Calculated properties

Q: What does LAK with a full core hole on r2SCAN geometries give for an O atom (neighbours Ga at 1.80 Å (which has 4 O), Zn at 1.91 Å (2 O), In at 2.12 Å (5 O); 3.22 Å from the defect) at an O vacancy (charge 0; the missing O was bonded to 2 In, 1 Ga and 1 Zn; nearest metals Ga at 1.6 Å, Zn at 1.7 Å, In at 2.5 Å, In at 3.2 Å and Ga at 3.8 Å) in low-density non-crystalline InGaZnO4 (mass density 5.24 g/cm³) (1 eV broadening, energy scale calibrated to ZnO's measured peak) (remark: such values missed their lab check; a learned potential made the glass)?
A: The O K-edge XANES onset energy at σ = 0.25 Mb is 531.27 eV, the normalized first moment of the O K-edge XAS spectrum over 528–548 eV is 538.87 eV, the oxygen K-edge absorption peak energy (1st of 3 peaks) is 533.7 eV, the O K-edge XAS peak position (peak 2 of 3) is 540.6 eV and the E_peak (O K-edge absorption, peak 3 of 3) is 543.7 eV.

Q: What does LAK with a full core hole on r2SCAN geometries give for an O atom (neighbours Zn at 1.92 Å (which has 4 O), In at 2.10 Å (5 O), In at 2.25 Å (7 O)) in a-InZnO (In:Zn = 1:1) (defect-free, quenched sample 7, 1 eV broadening, energy scale calibrated to ZnO's measured peak) (remark: such values missed their lab check; a learned potential made the glass)?
A: The O K-edge XANES onset energy at σ = 0.25 Mb is 530.71 eV, the normalized first moment of the O K-edge XAS spectrum over 528–548 eV is 538.39 eV, the oxygen K-edge absorption peak energy (1st of 4 peaks) is 532.3 eV, the O K-edge XAS peak position (peak 2 of 4) is 536.3 eV, the E_peak (O K-edge absorption, peak 3 of 4) is 541.6 eV and the 4th peak energy in O K-XANES (of 4 peaks) is 546.8 eV.

Task: estimate the r2SCAN with half a core hole result for an O atom (neighbours Zn at 2.03 Å (which has 4 O), In at 2.15 Å (6 O), In at 2.15 Å (6 O), In at 2.39 Å (6 O)) in a-InZnO (In:Zn = 5:1) (defect-free, quenched sample 4, 1 eV broadening, energy scale calibrated to ZnO's measured peak) (remark: such values missed their lab check; a learned potential made the glass).
Answer: O K-edge XANES onset energy at σ = 0.25 Mb 531.14 eV, normalized first moment of the O K-edge XAS spectrum over 528–548 eV 538.19 eV, oxygen K-edge absorption peak energy (1st of 3 peaks) 532.8 eV, O K-edge XAS peak position (peak 2 of 3) 537.1 eV and E_peak (O K-edge absorption, peak 3 of 3) 539.3 eV

Task: estimate the r2SCAN with a full core hole result for an O atom (neighbours Ga at 1.80 Å (which has 4 O), Ga at 1.91 Å (6 O), Ga at 1.94 Å (6 O)) in a-InGaO (In:Ga = 1:5) (defect-free, quenched sample 2, 1 eV broadening, energy scale calibrated to ZnO's measured peak) (remark: such values missed their lab check; a learned potential made the glass).
Answer: O K-edge XANES onset energy at σ = 0.25 Mb 532.76 eV, normalized first moment of the O K-edge XAS spectrum over 528–548 eV 539.10 eV, oxygen K-edge absorption peak energy (1st of 2 peaks) 534.6 eV and O K-edge XAS peak position (peak 2 of 2) 540.2 eV

Q: What does r2SCAN with half a core hole give for an O atom (of a hydroxyl; neighbours Zn at 1.93 Å (which has 4 O), Zn at 2.01 Å (4 O); H at 0.970 Å; 0.97 Å from the defect) at interstitial H (charge +1; as a hydroxyl; nearest metals Zn at 2.5 Å, Zn at 2.7 Å, Zn at 2.8 Å, Ga at 2.8 Å and Ga at 3.1 Å) in amorphous Ga-Zn oxide (Ga:Zn = 1:2) (1 eV broadening, energy scale calibrated to ZnO's measured peak) (remark: such values missed their lab check; a learned potential made the glass; includes a lasting rearrangement of the glass)?
A: The O K-edge XANES onset energy at σ = 0.25 Mb is 533.50 eV, the normalized first moment of the O K-edge XAS spectrum over 528–548 eV is 540.11 eV, the oxygen K-edge absorption peak energy (1st of 2 peaks) is 539.9 eV and the O K-edge XAS peak position (peak 2 of 2) is 543.9 eV.

Task: estimate the LAK with a full core hole on r2SCAN geometries result for an O atom (neighbours Ga at 1.81 Å (which has 4 O), Ga at 1.88 Å (5 O), In at 2.10 Å (6 O); 3.44 Å from the defect) at an O vacancy (charge 0; the missing O was bonded to 3 In and 1 Ga; nearest metals In at 1.9 Å, In at 2.1 Å, In at 2.4 Å, Ga at 2.4 Å and Ga at 3.7 Å) in amorphous 3:2:1 indium-gallium-zinc oxide (1 eV broadening, energy scale calibrated to ZnO's measured peak) (remark: such values missed their lab check; a learned potential made the glass; it may ionize in a larger cell).
Answer: O K-edge XANES onset energy at σ = 0.25 Mb 532.38 eV, normalized first moment of the O K-edge XAS spectrum over 528–548 eV 539.15 eV, oxygen K-edge absorption peak energy (1st of 4 peaks) 534.0 eV, O K-edge XAS peak position (peak 2 of 4) 537.3 eV, E_peak (O K-edge absorption, peak 3 of 4) 540.6 eV and 4th peak energy in O K-XANES (of 4 peaks) 546.2 eV

Q: What does LAK with a full core hole on r2SCAN geometries give for an O atom (neighbours Ga at 1.81 Å (which has 4 O), Ga at 1.84 Å (4 O), Ga at 1.90 Å (5 O)) in amorphous Ga-Zn oxide (Ga:Zn = 2:1) (defect-free, quenched sample 1, 1 eV broadening, energy scale calibrated to ZnO's measured peak) (remark: such values missed their lab check; a learned potential made the glass)?
A: The O K-edge XANES onset energy at σ = 0.25 Mb is 533.29 eV, the normalized first moment of the O K-edge XAS spectrum over 528–548 eV is 538.95 eV, the oxygen K-edge absorption peak energy (1st of 3 peaks) is 535.2 eV, the O K-edge XAS peak position (peak 2 of 3) is 537.9 eV and the E_peak (O K-edge absorption, peak 3 of 3) is 543.8 eV.

Q: What does LAK with a full core hole on r2SCAN geometries give for an O atom (neighbours Ga at 1.81 Å (which has 4 O), Zn at 1.87 Å (3 O), In at 2.08 Å (5 O); 2.71 Å from the defect) at an O vacancy (charge 0; the missing O was bonded to 1 In, 1 Ga and 1 Zn; nearest metals Ga at 1.7 Å, In at 1.8 Å, Zn at 1.9 Å, Ga at 3.7 Å and In at 4.0 Å) in amorphous 1:2:1 indium-gallium-zinc oxide (1 eV broadening, energy scale calibrated to ZnO's measured peak) (remark: such values missed their lab check; a learned potential made the glass)?
A: The O K-edge XANES onset energy at σ = 0.25 Mb is 531.99 eV, the normalized first moment of the O K-edge XAS spectrum over 528–548 eV is 538.80 eV, the oxygen K-edge absorption peak energy (1st of 4 peaks) is 533.4 eV, the O K-edge XAS peak position (peak 2 of 4) is 536.3 eV, the E_peak (O K-edge absorption, peak 3 of 4) is 539.0 eV and the 4th peak energy in O K-XANES (of 4 peaks) is 543.9 eV.

Task: estimate the r2SCAN with half a core hole result for a random O atom in amorphous In-Ga oxide (In:Ga = 1:2) (defect-free) (remark: such values missed their lab check; a learned potential made the glass).
Answer: 64-site average of the O K-shell photoabsorption threshold E_th (0.25 Mb crossing, 1 eV smearing, calibrated to the experimental ZnO peak position) 532.36 eV, 64-site minimum of the O K-shell photoabsorption threshold E_th (0.25 Mb crossing, 1 eV smearing, calibrated to the experimental ZnO peak position) 531.11 eV, highest O K-edge XAS onset energy among 64 sites (at a cross section of 0.25 Mb, broadened by 1 eV, aligned to the experimental ZnO peak) 533.64 eV, O K-edge NEXAFS onset scatter (1σ, N = 64 sites) 0.55 eV, site-averaged O K-edge XANES onset energy (12 sites with 3 Ga nearest neighbors, 0.25 Mb cross-section criterion, 1 eV broadening, energy scale aligned with the measured ZnO peak) 533.12 eV and mean E_onset at the O K edge (16 sites bonded to 2 In + 1 Ga, threshold 0.25 Mb, broadening 1 eV, calibrated to expt. ZnO peak) 531.87 eV

Task: estimate the LAK with a full core hole on r2SCAN geometries result for an O atom (neighbours Ga at 1.92 Å (which has 5 O), Zn at 1.94 Å (4 O), In at 2.10 Å (6 O)) in amorphous In-Ga-Zn oxide (In:Ga:Zn = 2:1:3) (defect-free, quenched sample 1, 1 eV broadening, energy scale calibrated to ZnO's measured peak) (remark: such values missed their lab check; a learned potential made the glass).
Answer: O K-edge XANES onset energy at σ = 0.25 Mb 531.66 eV, normalized first moment of the O K-edge XAS spectrum over 528–548 eV 538.58 eV, oxygen K-edge absorption peak energy (1st of 3 peaks) 534.4 eV, O K-edge XAS peak position (peak 2 of 3) 540.3 eV and E_peak (O K-edge absorption, peak 3 of 3) 543.2 eV

Task: estimate the r2SCAN with a full core hole result for an O atom (neighbours Ga at 1.87 Å (which has 4 O), Zn at 1.93 Å (4 O), In at 2.23 Å (6 O); 1.43 Å from the defect) at an O vacancy (charge +2; the missing O was bonded to 2 Ga and 1 Zn; nearest metals Zn at 2.0 Å, Ga at 2.3 Å, Ga at 2.6 Å, In at 3.0 Å and Ga at 3.7 Å) in amorphous In-Ga-Zn oxide (In:Ga:Zn = 1:4:1) (1 eV broadening, energy scale calibrated to ZnO's measured peak) (remark: such values missed their lab check; a learned potential made the glass; includes a lasting rearrangement of the glass).
Answer: O K-edge XANES onset energy at σ = 0.25 Mb 531.94 eV, normalized first moment of the O K-edge XAS spectrum over 528–548 eV 538.06 eV, oxygen K-edge absorption peak energy (1st of 3 peaks) 535.1 eV, O K-edge XAS peak position (peak 2 of 3) 537.2 eV and E_peak (O K-edge absorption, peak 3 of 3) 545.5 eV

Task: estimate the LAK with a full core hole on r2SCAN geometries result for an O atom (neighbours Ga at 1.88 Å (which has 4 O), Zn at 1.94 Å (4 O), In at 2.33 Å (5 O); 1.53 Å from the defect) at an O vacancy (charge +2; the missing O was bonded to 2 In, 1 Ga and 1 Zn; nearest metals Ga at 1.7 Å, Zn at 2.1 Å, In at 2.4 Å, In at 2.5 Å and In at 3.5 Å) in amorphous In-Ga-Zn oxide (In:Ga:Zn = 2:3:1) (1 eV broadening, energy scale calibrated to ZnO's measured peak) (remark: such values missed their lab check; a learned potential made the glass; includes a lasting rearrangement of the glass).
Answer: O K-edge XANES onset energy at σ = 0.25 Mb 531.62 eV, normalized first moment of the O K-edge XAS spectrum over 528–548 eV 537.84 eV and photon energy hν of the single maximum in the O K-edge photoabsorption cross-section 534.3 eV

Q: What does r2SCAN with half a core hole give for an O atom (of a hydroxyl; neighbours Zn at 1.94 Å (which has 4 O), In at 2.29 Å (5 O), In at 2.33 Å (6 O); H at 0.969 Å; 0.97 Å from the defect) at interstitial H (charge +1; as a hydroxyl; nearest metals Zn at 2.3 Å, Zn at 2.5 Å, In at 2.6 Å, In at 2.8 Å and In at 2.8 Å) in amorphous 3:1:1 indium-gallium-zinc oxide (1 eV broadening, energy scale calibrated to ZnO's measured peak) (remark: such values missed their lab check; a learned potential made the glass; includes a lasting rearrangement of the glass)?
A: The O K-edge XANES onset energy at σ = 0.25 Mb is 533.43 eV, the normalized first moment of the O K-edge XAS spectrum over 528–548 eV is 540.14 eV, the oxygen K-edge absorption peak energy (1st of 3 peaks) is 535.8 eV, the O K-edge XAS peak position (peak 2 of 3) is 538.1 eV and the E_peak (O K-edge absorption, peak 3 of 3) is 545.6 eV.

Q: What does r2SCAN with a full core hole give for an O atom (of a hydroxyl; neighbours Ga at 1.87 Å (which has 4 O), Ga at 1.91 Å (4 O); H at 1.009 Å; 1.01 Å from the defect) at interstitial H (charge +1; as a hydroxyl; nearest metals Ga at 2.4 Å, Ga at 2.5 Å, Ga at 2.5 Å, Zn at 3.0 Å and Ga at 3.1 Å) in a-GaZnO (Ga:Zn = 5:1) (1 eV broadening, energy scale calibrated to ZnO's measured peak) (remark: such values missed their lab check; a learned potential made the glass)?
A: The O K-edge XANES onset energy at σ = 0.25 Mb is 534.50 eV, the normalized first moment of the O K-edge XAS spectrum over 528–548 eV is 539.71 eV, the oxygen K-edge absorption peak energy (1st of 2 peaks) is 538.4 eV and the O K-edge XAS peak position (peak 2 of 2) is 540.2 eV.

Task: estimate the r2SCAN with a full core hole result for the mean spectrum of 8 random O atoms in amorphous In-Ga-Zn oxide (In:Ga:Zn = 1:1:2) (defect-free, quenched sample 7, 1 eV broadening, energy scale calibrated to ZnO's measured peak) (remark: such values missed their lab check; a learned potential made the glass).
Answer: O K-edge XANES onset energy at σ = 0.25 Mb 532.03 eV, normalized first moment of the O K-edge XAS spectrum over 528–548 eV 538.68 eV, oxygen K-edge absorption peak energy (1st of 2 peaks) 534.5 eV and O K-edge XAS peak position (peak 2 of 2) 537.9 eV

Q: What does LAK with a full core hole on r2SCAN geometries give for an O atom (neighbours Ga at 1.87 Å (which has 4 O), Ga at 1.94 Å (3 O), In at 2.21 Å (6 O); 3.27 Å from the defect) at an O vacancy (charge 0; the missing O was bonded to 2 In and 2 Ga; nearest metals Ga at 1.5 Å, Ga at 1.7 Å, In at 2.5 Å, In at 2.7 Å and In at 3.6 Å) in a-InGaO (In:Ga = 3:1) (1 eV broadening, energy scale calibrated to ZnO's measured peak) (remark: such values missed their lab check; a learned potential made the glass)?
A: The O K-edge XANES onset energy at σ = 0.25 Mb is 532.16 eV, the normalized first moment of the O K-edge XAS spectrum over 528–548 eV is 538.55 eV, the oxygen K-edge absorption peak energy (1st of 3 peaks) is 534.2 eV, the O K-edge XAS peak position (peak 2 of 3) is 540.5 eV and the E_peak (O K-edge absorption, peak 3 of 3) is 545.1 eV.